First-principles data

| crystal | symmetry | system | functional | remark | result |
|---|---|---|---|---|---|
| monoclinic MgCdCl2Br2 | Cm | atomically thin sheet, 1 layer | RPBE+D3 | doubtful: it includes the strain energy of another functional's geometry | ΔHf -1.37 eV atom⁻¹ |
| rhombohedral ordered Hf0.5Ti0.5C | R-3m | - | PBEsol | - | length of lattice vector a 3.158 Å; lattice parameter c 15.39 Å; ρ_calc 9.379 g/cm^3; mean NN distance 2.211 Å; shortest nearest-neighbor distance 2.192 Å |